{"formula": "C6H16Al2Cl4N2", "sg": "P-1", "case": "at 1.5 GPa", "xc": "rVV10", "hole mass (harmonic mean over directions) [m_e]": 2.455}
{"formula": "RhPdNi2Ga2", "sg": "P4mm, no. 99", "xc": "SCAN", "density of states within about 0.2 eV of the Fermi level [states/eV per atom]": 0.711}
{"formula": "NaBeAs", "sg": "P6_3/mmc, no. 194", "case": "-2% biaxial strain in the (10-10) plane", "xc": "PBEsol", "computed smallest direct gap [eV]": 1.435}
{"formula": "HfO2", "sg": "Pbcn, no. 60", "case": "-0.75% uniaxial strain along [001]", "experiment": "unstrained HfO2 (phase not stated): smallest direct gap 5.9 eV", "xc": "r2SCAN", "computed smallest direct gap [eV]": 5.338}
{"formula": "zircon-type GdVO4", "case": "-1.5% biaxial strain in the (100) plane", "xc": "PBEsol", "net magnetic moment [μB per atom]": 1.2}
{"formula": "C12H16CdN2Te8", "sg": "C2/m, no. 12", "xc": "r2SCAN+D3(BJ)", "formation energy [eV per atom]": 0.2}
{"formula": "HfZrSi2C4", "sg": "P3m1, no. 156", "xc": "HLE17", "computed smallest direct gap [eV]": 1.296}
{"formula": "PdNi2", "sg": "P-3m1", "case": "+1.5% biaxial strain in the (0001) plane", "xc": "PBEsol", "remark": "doubtful", "density of states within about 0.2 eV of the Fermi level [states/eV per atom]": 1.682, "energy relative to the unstrained cell [meV/atom]": 6.208}
{"formula": "Sr3Fe2CuO8", "sg": "Pmmm, no. 47", "xc": "r2SCAN-L", "net magnetic moment [μB per atom]": 0.5}
{"formula": "Mn2Ge", "sg": "P6_3/mmc, no. 194", "case": "spins ferromagnetic", "xc": "r2SCAN", "remark": "doubtful: it includes the strain energy of another functional's geometry", "formation energy [eV per atom]": 0.0}
{"formula": "Ga3Al5PAs7", "sg": "R3m, no. 160", "xc": "MACE-MPA-0 (machine-learned potential)", "remark": "without LO-TO splitting", "highest zone-center phonon frequency [cm⁻¹]": 380}
{"formula": "TaRhPtZn", "sg": "I-4m2, no. 119", "xc": "SCAN", "computed band gap [eV]": 0.0}
{"formula": "Fe3N", "sg": "P6_322, no. 182", "case": "spins parallel", "experiment": "Fe3N (ε, P6322): saturation moment per atom 1.49 μB (298 K)", "xc": "PBEsol+SOC", "net magnetic moment [μB per atom]": 1.4}
{"formula": "V5Ga4", "sg": "I4/mmm", "xc": "r2SCAN", "density [g/cm³]": 7.041, "mean distance to the nearest neighbour [Å]": 2.582, "lattice constant a [Å]": 8.587, "lattice constant c [Å]": 3.413, "mean distance from the Ga site to its 14 nearest neighbours [Å]": 2.845}
{"formula": "MgZrN2", "sg": "P3m1, no. 156", "xc": "HSE06", "elastic Debye temperature [K]": 570.5}
{"formula": "Gd2NBi", "sg": "P4/nmm, no. 129", "xc": "PBEsol", "lowest optical phonon at the zone centre (negative if imaginary) [cm⁻¹]": 43.93}
{"formula": "Mo2Ta2S5Te3", "sg": "P3m1, no. 156", "xc": "HSE06", "remark": "doubtful", "net magnetic moment [μB per atom]": 0.1}
{"formula": "Ca2TaO3", "sg": "Immm, no. 71", "xc": "HSE06", "density of states within about 0.2 eV of the Fermi level [states/eV per atom]": 0.260}
{"formula": "MgPdPtGe2", "sg": "I-4m2, no. 119", "xc": "HSE12", "computed band gap [eV]": 0.0}
{"formula": "TiMo4Al", "sg": "C2/m, no. 12", "case": "+0.75% uniaxial strain along [001]", "xc": "r2SCAN", "lattice constant a [Å]": 9.805, "lattice constant b [Å]": 3.168, "lattice constant c [Å]": 6.365, "density [g/cm³]": 8.098, "mean distance to the nearest neighbour [Å]": 2.656, "shortest distance from Mo to its first shell of neighbours [Å]": 2.614}
{"formula": "Ta7Mo", "sg": "R-3m, no. 166", "case": "+3.6% uniaxial strain along [1-100], other dimensions held", "xc": "LDA", "density of states within about 0.2 eV of the Fermi level [states/eV per atom]": 1.238}
{"formula": "Ru3AgCu2", "sg": "P3m1, no. 156", "xc": "MACE-MPA-0 (machine-learned potential)", "formation energy [eV per atom]": 0.3}
{"formula": "ZnCu2Ag", "sg": "P4/mmm, no. 123", "xc": "HSE12s", "remark": "without LO-TO splitting", "highest zone-center phonon frequency [cm⁻¹]": 191}
{"formula": "Zr4GeSSe9", "sg": "Cm, no. 8", "xc": "r2SCAN+D3(BJ)", "formation energy [eV per atom]": -1.3}